| formula | symmetry | case | method | result |
|---|---|---|---|---|
| Hg2SSe | P-4m2 | - | r²SCAN+D3(BJ) | volume 27.4 Å³/atom |
| TlAuS2 | P3m1 | - | r²SCAN | density of states within about 0.2 eV of the Fermi level 0.323 states/eV per atom; mean Fermi velocity 3.239 10⁵ m/s |
| AlGa3As4 | R3m | ε_[1-100] = +2%, uniaxial | PET-MAD-S 1.6 (machine-learned potential) | energy relative to the unstrained cell 3.019 meV/atom; uniaxial stress, positive in tension 2.098 GPa |
| Al3Ga4As7 | R3m | R3m chemical order, 14% hetero-pairs | PET-MAD-S 1.6+D3(BJ) (machine-learned potential) | formation energy -0.51 eV/atom |